HgW2Se4 (P-3m1) was studied in r2SCAN+rVV10, where its ρ_calc equals 9.66 g/cc, its signed distance to the hull of all other phases (positive above) equals 15 meV atom⁻¹ and its cohesive energy equals 4.56 eV/atom.
Within r2SCAN meta-GGA, Fe3Cu2Au3 intermetallic (P4/mmm, #123) is found to have a ρ_calc of 13.14 g/cc, a signed distance to the hull of all other phases (positive above) of 39 meV atom⁻¹, a cohesive energy of 4.00 eV/atom and a density of states at the Fermi energy of 0.45 per eV per atom.
Sc2ZnB6 (scandium zinc boride) (Pmma, #51) was studied in r2SCAN meta-GGA, where its ρ_calc equals 4.21 g/cc, its signed distance to the hull of all other phases (positive above) equals 56 meV atom⁻¹, its cohesive energy equals 5.74 eV/atom and its density of states at the Fermi energy equals 0.19 per eV per atom.
Within vdW-DF-cx, ScSbO3 (R-3, #148) is found to have a ρ_calc of 4.45 g/cc and a signed distance to the hull of all other phases (positive above) of 56 meV atom⁻¹.
Within r2SCAN+rVV10, K2BaHgSb2 (potassium barium mercury antimonide) (Pmc21, #26) is found to have a ρ_calc of 5.21 g/cc, a signed distance to the hull of all other phases (positive above) of -1 meV atom⁻¹ and a cohesive energy of 2.49 eV/atom.
Nb5VBi (P4/nmm) was studied in r2SCAN meta-GGA, where its ρ_calc equals 8.86 g/cc, its signed distance to the hull of all other phases (positive above) equals 65 meV atom⁻¹, its cohesive energy equals 5.56 eV/atom and its density of states at the Fermi energy equals 1.11 per eV per atom.
Within r2SCAN meta-GGA, K4MgP14 (potassium magnesium phosphide) (P1, #1) (ISPIN = 1) is found to have a ρ_calc of 1.95 g/cc and a cohesive energy of 3.18 eV/atom.
Within r2SCAN meta-GGA, Zr2AsSe (P4/mmm, #123) is found to have a ρ_calc of 6.84 g/cc, a signed distance to the hull of all other phases (positive above) of 218 meV atom⁻¹, a cohesive energy of 5.42 eV/atom and a density of states at the Fermi energy of 0.64 per eV per atom.
Within r2SCAN+rVV10, Sr2YO3 (strontium yttrium oxide) (Immm, #71) is found to have a ρ_calc of 5.55 g/cc, a signed distance to the hull of all other phases (positive above) of 131 meV atom⁻¹, a cohesive energy of 5.83 eV/atom and a density of states at the Fermi energy of 0.22 per eV per atom.
ScTaB4 (Immm) was studied in r2SCAN meta-GGA, where its ρ_calc equals 7.96 g/cc, its signed distance to the hull of all other phases (positive above) equals -23 meV atom⁻¹, its cohesive energy equals 7.07 eV/atom and its density of states at the Fermi energy equals 0.11 per eV per atom.
Within r2SCAN meta-GGA, ordered AuCd0.75Zn0.25 (P-3m1, #164) is found to have a ρ_calc of 12.77 g/cc, a signed distance to the hull of all other phases (positive above) of 18 meV atom⁻¹, a cohesive energy of 2.50 eV/atom and a density of states at the Fermi energy of 0.32 per eV per atom.
Rb2HgSiTe4 (C2) was studied in r2SCAN+rVV10, where its ρ_calc equals 4.95 g/cc and its cohesive energy equals 2.76 eV/atom.
ScNb4C4N (P3m1, #156) was studied in r2SCAN meta-GGA, where its ρ_calc equals 7.06 g/cc, its signed distance to the hull of all other phases (positive above) equals 78 meV atom⁻¹, its cohesive energy equals 7.37 eV/atom and its density of states at the Fermi energy equals 0.37 per eV per atom.
Within r2SCAN+rVV10, CsKPdP2 (cesium potassium palladium phosphide) (Cmcm, #63) is found to have a ρ_calc of 4.10 g/cc, a signed distance to the hull of all other phases (positive above) of -26 meV atom⁻¹ and a cohesive energy of 3.32 eV/atom.
SrMn(CO3)2 (P-1, #2) was studied in r2SCAN+U, where its ρ_calc equals 3.63 g/cc and its signed distance to the hull of all other phases (positive above) equals 18 meV atom⁻¹.
Within r2SCAN+rVV10, Cd2AuGaTe4 (cadmium gold gallium telluride) (I-42m, #121) is found to have a ρ_calc of 6.51 g/cc, a signed distance to the hull of all other phases (positive above) of 42 meV atom⁻¹ and a cohesive energy of 2.80 eV/atom.